Simulation summary

## triclinic W3VS7Te [P1, no. 1], Sb_{W} (next to 6 S), on 1 of 6 sublattice sites
r²SCAN+D3(BJ) results
density of electronic states g(E) within roughly 0.4 eV on either side of the Fermi level: 0.236 states/eV per atom

## D019 Fe3Ge [P6_3/mmc, no. 194], Pb_{Ge}, 25% Pb-doped
TASK results
density of electronic states g(E) within roughly 0.4 eV on either side of the Fermi level: 0.522 states/eV per atom
near-EF spin polarization: -38.30 %
total magnetic moment per cell: 31.61 μ_B
largest local spin magnetic moment μ_spin: 2.712 μ_B

## CuZrP2 [P4/nmm], Mn substituting for Cu, 1 in 8
HSE06 hybrid DFT results
density of electronic states g(E) within roughly 0.4 eV on either side of the Fermi level: 0.244 states/eV per atom
near-EF spin polarization: -9.54 %
total magnetic moment per cell: 3.543 μ_B
largest local spin magnetic moment μ_spin: 3.806 μ_B

## monoclinic PtPdTeSe3 [Pc, no. 7], V_{Se}⁰ (site 1 of 3), simulation box of 24 atoms
GGA-PBEsol results
density of electronic states g(E) within roughly 0.4 eV on either side of the Fermi level: 0.400 states/eV per atom

## monoclinic Y3RhPd2InSn2 [Cm, no. 8], Pd_{Y}⁰ (site 1 of 2), simulation box of 27 atoms
HISS results
density of electronic states g(E) within roughly 0.4 eV on either side of the Fermi level: 0.413 states/eV per atom

## Fe4Rh4Ni5 [P-1], neutral Ni-on-Fe antisite, 26-atom cell
GGA-PBEsol results
density of electronic states g(E) within roughly 0.4 eV on either side of the Fermi level: 1.200 states/eV per atom
near-EF spin polarization: -13.76 %
total magnetic moment per cell: 29.23 μ_B
largest local spin magnetic moment μ_spin: 2.794 μ_B

## Be2Hf [P6/mmm], As substituting for Be, 1 in 24
HSE06 hybrid DFT results
density of electronic states g(E) within roughly 0.4 eV on either side of the Fermi level: 0.362 states/eV per atom

## orthorhombic MoP2 [Cmc2_1, no. 36], As_{P} (5-fold site), 12.5% As-doped
rev-vdW-DF2 results
density of electronic states g(E) within roughly 0.4 eV on either side of the Fermi level: 0.194 states/eV per atom

## Cr3B2 [P4/mbm], neutral H interstitial, 30-atom cell
MVS results
density of electronic states g(E) within roughly 0.4 eV on either side of the Fermi level: 0.787 states/eV per atom

## Sc3Ni8In [R3m], neutral Ni-on-Sc antisite (next to 12 Ni and 4 Sc), 36-atom cell
GGA-PBEsol results
remark: doubtful: it relaxed to a cell whose proportions differ from the given one's by over 8%
density of electronic states g(E) within roughly 0.4 eV on either side of the Fermi level: 0.854 states/eV per atom

## monoclinic Hf4CN3 [C2/m, no. 12], V_{N}⁰ (site 4 of 4), simulation box of 48 atoms
r2SCAN meta-GGA results
density of electronic states g(E) within roughly 0.4 eV on either side of the Fermi level: 0.249 states/eV per atom

## tetragonal BaMgAu2Ga [I-4m2, no. 119], Mg_{Au}⁰, simulation box of 25 atoms
GGA-PBEsol results
density of electronic states g(E) within roughly 0.4 eV on either side of the Fermi level: 0.554 states/eV per atom

## tetragonal Mg2TiRh4In [P4/mmm, no. 123], Ga_{In}, on 1 of 4 sublattice sites
HSE06 hybrid DFT results
density of electronic states g(E) within roughly 0.4 eV on either side of the Fermi level: 0.205 states/eV per atom

## Y5Ge2O12 [C2/m], F substituting for O (site 3 of 4), 1 in 24
DFT-LDA results
density of electronic states g(E) within roughly 0.4 eV on either side of the Fermi level: 0.540 states/eV per atom

## monoclinic ScPdNiSi3 [C2/m, no. 12]
MS-PBEl results
density of electronic states g(E) within roughly 0.4 eV on either side of the Fermi level: 0.364 states/eV per atom

## Hf9BiSi5 [C2/m], far pair
r²SCAN+SOC results
density of electronic states g(E) within roughly 0.4 eV on either side of the Fermi level: 0.566 states/eV per atom

## hexagonal WMoCrC3 [P-6, no. 174], Ti_{Cr}, on 1 of 6 sublattice sites
r2SCAN meta-GGA results
density of electronic states g(E) within roughly 0.4 eV on either side of the Fermi level: 0.322 states/eV per atom

## NiPo [P63/mmc], neutral Po vacancy, 32-atom cell
DFT-LDA results
density of electronic states g(E) within roughly 0.4 eV on either side of the Fermi level: 0.740 states/eV per atom

## monoclinic Sr3Al11 [C2/m, no. 12], Tl_{Al} (12-fold site), on 1 of 22 sublattice sites
HSE06 hybrid DFT results
density of electronic states g(E) within roughly 0.4 eV on either side of the Fermi level: 0.328 states/eV per atom

## 4Hb-TaS2, Cd_{Ta} (site 2 of 2), on 1 of 12 sublattice sites
HSE06+D3(BJ) results
density of electronic states g(E) within roughly 0.4 eV on either side of the Fermi level: 0.360 states/eV per atom

## WMoGeSi3 [Cmcm]
HISS results
density of electronic states g(E) within roughly 0.4 eV on either side of the Fermi level: 0.059 states/eV per atom

## tetragonal Pd2Au2Al [I4/mmm, no. 139], Zn_{Al}, on 1 of 5 sublattice sites
r²SCAN+D3(BJ) results
density of electronic states g(E) within roughly 0.4 eV on either side of the Fermi level: 0.269 states/eV per atom

## MgPd6Zn5 [Cmmm]
HSE06 hybrid DFT results
density of electronic states g(E) within roughly 0.4 eV on either side of the Fermi level: 0.196 states/eV per atom

## orthorhombic Ti5Pt [Cmmm, no. 65]
GGA-PBEsol results
density of electronic states g(E) within roughly 0.4 eV on either side of the Fermi level: 1.336 states/eV per atom

## cubic NiAl2O4 [Fd-3m, no. 227], Mg_{Ni}, on 1 of 4 sublattice sites
r2SCAN meta-GGA results
remark: doubtful: the cells may differ in a second way, such as a distortion that only some of them made, so their differences needn't come from the stated change
density of electronic states g(E) within roughly 0.4 eV on either side of the Fermi level: 0.106 states/eV per atom

## tetragonal BaPd2P [I4_1/amd, no. 141]
r2SCAN meta-GGA results
density of electronic states g(E) within roughly 0.4 eV on either side of the Fermi level: 0.362 states/eV per atom

## Ti2ZnN MAX phase, Li_{Zn}, on 1 of 8 sublattice sites
r²SCAN+D3(BJ)-ATM results
density of electronic states g(E) within roughly 0.4 eV on either side of the Fermi level: 0.540 states/eV per atom

## hexagonal Mg3Zr [P6_3/mmc, no. 194], V_{Mg}⁰, simulation box of 24 atoms
HSE06 hybrid DFT results
density of electronic states g(E) within roughly 0.4 eV on either side of the Fermi level: 0.546 states/eV per atom

## hexagonal Ta2PtAl3 [P6_3/mmc, no. 194]
GGA-PBEsol results
density of electronic states g(E) within roughly 0.4 eV on either side of the Fermi level: 0.381 states/eV per atom

## monoclinic Sc2Ir3Rh3B4 [P2/m, no. 10], Fe_{Rh} (site 1 of 3), on 1 of 6 sublattice sites
GGA-PBEsol results
density of electronic states g(E) within roughly 0.4 eV on either side of the Fermi level: 0.402 states/eV per atom
near-EF spin polarization: 5.51 %
total magnetic moment per cell: 0.387 μ_B
largest local spin magnetic moment μ_spin: 0.237 μ_B

## Hf3Ti2N5 [I4/mmm], Ta substituting for Hf (site 2 of 2), 1 in 15
HSE06 hybrid DFT results
density of electronic states g(E) within roughly 0.4 eV on either side of the Fermi level: 0.321 states/eV per atom

## trigonal Mg2Y3Al [P-3m1, no. 164]
optPBE-vdW results
density of electronic states g(E) within roughly 0.4 eV on either side of the Fermi level: 0.880 states/eV per atom